First-principles data

| Formula | Symmetry | Method | Formation energy per atom [eV per atom] |
|---|---|---|---|
| argyrodite Li$_{6}$O(PO$_{4}$)Br | - | r2SCAN | -2.32 |
| magnesium manganese titanium oxide (MgMnTi$_{2}$O$_{6}$) | No. 146 | r2SCAN | -3.03 |
| yttrium ruthenium phosphide (Y$_{5}$Ru$_{19}$P$_{12}$) | No. 189 | r2SCAN | -0.94 |
| magnesium zirconium nitride (MgZrN$_{2}$) | No. 166 | r2SCAN | -1.60 |